According to r2SCAN, tetragonal Co2NiPt9 intermetallic [P4/mmm] has a DOS at the Fermi level of 1.03 per eV per atom.
According to r2SCAN+U+rVV10 shifted to the HSE06 gap, orthorhombic Br5ClRb2W [Fmm2] has a long-wavelength refractive index of 2.02, a high-frequency dielectric constant ε_∞ of 4.10, a real refractive index (589 nm) of 2.28, an optical birefringence (λ → ∞) of 0.117, a birefringence Δn at 589 nm of 0.443 and a photon energy at which the direct absorption coefficient reaches 1 μm⁻¹ of 1.88 eV.
According to HSE06, C8H6MoO3 [P21/c] has a theoretical smallest direct band-gap energy E_g,dir of 4.48 eV and a theoretical band gap with SOC of 4.47 eV.
At the r2SCAN+rVV10 level, Y5BiSe5 [C2/m] shows a N(E_F) with SOC of 0.31 per eV per atom.
At the r2SCAN+rVV10 level, ZnC8O4F4·4H2O [P-1] shows an elastic stiffness constant C11 of 48.9 GPa, an elastic stiffness constant C12 of 26.2 GPa, an elastic stiffness constant C13 of 31.1 GPa, an elastic stiffness constant C22 of 52.8 GPa, an elastic stiffness constant C23 of 23.5 GPa and an elastic stiffness constant C33 of 63.2 GPa.
At the r2SCAN+rVV10 level, monoclinic calcium lanthanum silver selenide Ca2LaAgSe4 [P2/m] shows an energy above hull (E_hull) of 77 meV per atom, a cohesive energy E_c of 4.69 eV/atom and a mass density of 5.11 g/cc.
At the r2SCAN+rVV10 level, monoclinic rubidium potassium sodium chloride RbK3Na2Cl6 [C2/m] shows an energy offset between the first and second valence bands of 0.00 eV.
According to r2SCAN, Heusler MnNi2Sb has a Fermi-level DOS projected onto Ni 3d orbitals (per eV per Ni atom) of 0.52, a Fermi-level DOS projected onto Mn 3d orbitals (per eV per Mn atom) of 0.39, a Fermi-level DOS projected onto Sb 5s orbitals (per eV per Sb atom) of 0.055 and a Fermi-level DOS projected onto Sb 5p orbitals (per eV per Sb atom) of 0.32.
According to r2SCAN+U, trigonal bismuth nickel vanadium oxide BiNiV2O8 [P-3m1] has a spin splitting between the valence band edges of 0.60 eV and an opposite-spin conduction band edge above the CBM of 2.68 eV.
According to r2SCAN+rVV10, monoclinic chromium uranium sulfide CrUS4 [P2/m] has an avg. Bader vol. (Cr) of 10.1 Å³, an avg. Bader vol. (U) of 18.1 Å³ and an avg. Bader vol. (S) of 26.6 Å³.
According to r2SCAN, monoclinic bismuth iron gallium oxide Bi2FeGaO6 [Cm] has an average spin moment per Fe atom including induced moments of 4.86 μB.
According to r2SCAN, Er2ReB6 [Pbam] has an interband ε_2 averaged over 800–2500 nm of 18.